Compound	System	Method	Remark	Excess specific resistance relative to the clean boundary [fΩ m²]	Area-specific resistance [fΩ m²]	Mean reflection coefficient for electrons [%]	G/A (Landauer) [×10¹⁵ S/m²]
N at the asymmetric 52.2° grain boundary (3 -4 0)/(2 -11 10) (Σ75) in fcc Cu	lowest arrangement found, 2.09 solute atoms per nm²	r²SCAN + Landauer transport	this method missed its lab check on pure metals' clean boundaries	0.212	0.408	32.3	0.7911